B2GP-PLYP-D3(BJ)//ωB97X-D3(BJ) predicts that dissociative ionization of gaseous AlBr<sub>2</sub>I into AlBrI + Br⁺ + 2 e⁻ by electron impact (remark: not checked against measurements) has a thermochemical threshold energy at 0 K of 15.77 eV. CCSD(T)//ωB97X-D3(BJ) gives dissociative ionization of gaseous ClCN into CCl + N⁺ + 2 e⁻ by electron impact (parent molecule: cyanogen chloride) a thermochemical threshold energy at 0 K of 22.28 eV. PBE0-D3(BJ)//ωB97X-D3(BJ) predicts that the gas-phase dissociative electron attachment e⁻ + C2H5Br → CH3CHBr + H⁻ (parent molecule: bromoethane) (remark: not checked against measurements) has a thermochemical threshold energy at 0 K of 3.41 eV. PBE0-D3(BJ)//ωB97X-D3(BJ) gives the gas-phase dissociative electron attachment e⁻ + HfF4(NCMe) → HfF4⁻ + MeCN (NCMe: acetonitrile) (remark: not checked against measurements) a thermochemical threshold energy at 0 K of 0.37 eV. B2GP-PLYP-D3(BJ)//ωB97X-D3(BJ) gives dissociative ionization of gaseous SiH<sub>2</sub>(OSiH<sub>3</sub>) into SiH(OSiH<sub>3</sub>) + H⁺ + 2 e⁻ by electron impact (remark: not checked against measurements) a thermochemical threshold energy at 0 K of 16.02 eV. CCSD(T)//ωB97X-D3(BJ) gives the gas-phase dissociative electron attachment e⁻ + CH2=CMeCOOMe → CH3OC(O)CCH2 + CH3⁻ (parent molecule: methyl methacrylate) (remark: not checked against measurements) a thermochemical threshold energy at 0 K of 4.34 eV. CCSD(T)//ωB97X-D3(BJ) predicts that the dipolar dissociation (DD) channel e⁻ + Ge(OH)<sub>2</sub> → [OH]⁻ + [Ge(OH)]⁺ + e⁻ (gas phase) (remark: not checked against measurements) has a thermochemical threshold energy at 0 K of 9.66 eV. PBE0-D3(BJ)//ωB97X-D3(BJ) predicts that the gas-phase dissociative electron attachment e⁻ + AsH(NMe2) → AsH + NMe2⁻ (remark: not checked against measurements) has a thermochemical threshold energy at 0 K of 1.92 eV. CCSD(T)//ωB97X-D3(BJ) gives electron-impact dissociative attachment of CH<sub>3</sub>CHF<sub>2</sub> gas forming CH<sub>3</sub>CF<sub>2</sub> and H⁻ (parent molecule: 1,1-difluoroethane) (remark: not checked against measurements) a thermochemical threshold energy at 0 K of 3.57 eV. PBE0-D3(BJ)//ωB97X-D3(BJ) predicts that the gas-phase dissociative electron attachment e⁻ + SnH3(OiPr) → SnH3⁻ + OiPr (remark: not checked against measurements) has a thermochemical threshold energy at 0 K of 1.32 eV. r2SCAN-D4//ωB97X-D3(BJ) predicts that the gas-phase dissociative electron attachment e⁻ + Htriaz → CH3CHNNNHCH(CH3)2 + CH3⁻ (parent molecule: 1,3-diisopropyltriazene) (remark: not checked against measurements) has a thermochemical threshold energy at 0 K of 2.72 eV. PBE0-D3(BJ)//ωB97X-D3(BJ) predicts that Rh(CO)<sub>2</sub>⁺ formation from gas-phase RhBr(CO)<sub>2</sub> (e⁻ + RhBr(CO)<sub>2</sub> → Rh(CO)<sub>2</sub>⁺ + Br + 2e⁻) (remark: not checked against measurements; a ground state's spin is unsure) has a thermochemical threshold energy at 0 K of 11.05 eV. ωB97M-V//ωB97X-D3(BJ) gives the gas-phase ion-pair formation e⁻ + CF2ClBr → CF2Br⁺ + Cl⁻ + e⁻ (remark: not checked against measurements) a thermochemical threshold energy at 0 K of 8.16 eV. PBE0-D3(BJ)//ωB97X-D3(BJ) gives the gas-phase dissociative ionization e⁻ + GaH2(OiPr) → GaH2⁺ + OiPr + 2 e⁻ (remark: not checked against measurements) a thermochemical threshold energy at 0 K of 10.93 eV. ωB97M-V//ωB97X-D3(BJ) predicts that the reaction BCl<sub>2</sub>I(g) + e⁻ → BClI⁻(g) + Cl(g) (remark: not checked against measurements) has a thermochemical threshold energy at 0 K of 3.34 eV. PBE0-D3(BJ)//ωB97X-D3(BJ) gives the gas-phase dissociative electron attachment e⁻ + B(allyl)Cl2 → B(allyl)Cl + Cl⁻ (remark: not checked against measurements) a thermochemical threshold energy at 0 K of 0.81 eV. B2GP-PLYP-D3(BJ)//ωB97X-D3(BJ) predicts that the reaction SiOF(g) + e⁻ → SiF⁻(g) + O(g) (remark: not checked against measurements) has a thermochemical threshold energy at 0 K of 4.88 eV. r2SCAN-D4//ωB97X-D3(BJ) gives the gas-phase dissociative ionization e⁻ + MoOS2 → MoS2⁺ + O + 2 e⁻ (remark: not checked against measurements) a thermochemical threshold energy at 0 K of 14.15 eV. B2GP-PLYP-D3(BJ)//ωB97X-D3(BJ) predicts that the gas-phase dissociative electron attachment e⁻ + SH(NEtMe) → SH + NEtMe⁻ (remark: not checked against measurements) has a thermochemical threshold energy at 0 K of 1.86 eV. CCSD(T)//ωB97X-D3(BJ) gives the reaction CoI(CO)<sub>2</sub>(g) + e⁻ → Co(CO)<sub>2</sub>⁻(g) + I(g) (remark: not checked against measurements; a ground state's spin is unsure) a thermochemical threshold energy at 0 K of 1.87 eV. B2GP-PLYP-D3(BJ)//ωB97X-D3(BJ) predicts that the gas-phase dissociative electron attachment e⁻ + InMe2(CH2SiMe3) → InMe2 + CH2SiMe3⁻ (remark: not checked against measurements) has a thermochemical threshold energy at 0 K of 1.99 eV. r2SCAN-D4//ωB97X-D3(BJ) predicts that the gas-phase dissociative ionization e⁻ + SiCl2(OSiMe3) → SiCl(OSiMe3)⁺ + Cl + 2 e⁻ (remark: not checked against measurements) has a thermochemical threshold energy at 0 K of 11.51 eV. ωB97M-V//ωB97X-D3(BJ) predicts that the gas-phase ion-pair formation e⁻ + V(SH)2 → V(SH)⁺ + SH⁻ + e⁻ (remark: not checked against measurements) has a thermochemical threshold energy at 0 K of 8.16 eV. PBE0-D3(BJ)//ωB97X-D3(BJ) predicts that the gas-phase dissociative electron attachment e⁻ + PMe2(NHtBu) → PMe(NHtBu)⁻ + CH3 (remark: not checked against measurements) has a thermochemical threshold energy at 0 K of 2.48 eV. ωB97M-V//ωB97X-D3(BJ) gives the gas-phase dissociative electron attachment e⁻ + RuCpMe(CO) → RuMe(CO) + Cp⁻ (remark: not checked against measurements) a thermochemical threshold energy at 0 K of 1.99 eV. B2GP-PLYP-D3(BJ)//ωB97X-D3(BJ) predicts that the gas-phase dissociative electron attachment e⁻ + SnF2(OH) → SnF(OH)⁻ + F (remark: not checked against measurements) has a thermochemical threshold energy at 0 K of 1.86 eV. r2SCAN-D4//ωB97X-D3(BJ) gives the ionizing electron–W(CO)<sub>5</sub>(PH<sub>3</sub>) collision producing W(CO)<sub>5</sub> + PH<sub>3</sub>⁺ + 2e in the gas phase (remark: not checked against measurements) a thermochemical threshold energy at 0 K of 11.33 eV. r2SCAN-D4//ωB97X-D3(BJ) predicts that the gas-phase dissociative ionization e⁻ + SnCl(OMe) → SnCl⁺ + OCH3 + 2 e⁻ (remark: not checked against measurements) has a thermochemical threshold energy at 0 K of 10.54 eV. r2SCAN-D4//ωB97X-D3(BJ) gives the gas-phase dissociative electron attachment e⁻ + ScH(OMe)2 → ScH(OMe)⁻ + OCH3 (remark: not checked against measurements) a thermochemical threshold energy at 0 K of 4.18 eV. B2GP-PLYP-D3(BJ)//ωB97X-D3(BJ) gives the gas-phase dissociative ionization e⁻ + SiF(NHMe) → SiF + NHMe⁺ (rearranged) + 2 e⁻ (remark: not checked against measurements) a thermochemical threshold energy at 0 K of 10.33 eV. r2SCAN-D4//ωB97X-D3(BJ) predicts that the gas-phase ion-pair formation e⁻ + Ir(allyl)(CO)3 → Ir(allyl)(CO)2⁻ + CO⁺ + e⁻ (remark: not checked against measurements) has a thermochemical threshold energy at 0 K of 14.06 eV. r2SCAN-D4//ωB97X-D3(BJ) gives the gas-phase dissociative ionization e⁻ + TiCp2Cl2 → TiCpCl2 + Cp⁺ + 2 e⁻ (remark: not checked against measurements) a thermochemical threshold energy at 0 K of 10.54 eV.